CdCu$_2$GeSSe$_3$ (010) (space group Cm, No. 8), film 4.0 angstroms in thickness by BEEF-vdW → electron affinity 4.08 eV
(010) Cu$_{2}$CdIn$_{2}$Se$_{5}$ surface (space group Cm, #8), 4.1 Å film by HSE06 → electron affinity 3.70 eV
SrGeF (space group R-3m), (11-20) surface, 8.1 Å film by WC → electron affinity 2.54 eV
(010) ScAsTe surface (space group Pnma, #62), 7.8 Å film by HSE06 → electron affinity 4.10 eV